Simulation summary

Y6CoBr10 (P-1), (010) surface, 8.0 Å film
functional: HSE06
electron affinity χ: 3.34 eV

Cd5STe4 (Cm), Se substituting for Te (site 4 of 4), 1 in 12
functional: GW (G0W0@r2SCAN)
calculated largest energy gap near the Fermi level: 1.273 eV
calculated energy of the lowest unoccupied state relative to the highest occupied state: 1.273 eV

FeGe₃ (P1̄)
functional: r2SCAN
formation energy from the elements: 0.25 eV per atom

Li6Sn2SiF18 (P3)
functional: PBEsol
mixing energy relative to Li₂SnF₆ and Li₂SiF₆ in the P321 structure: 5.377 meV per atom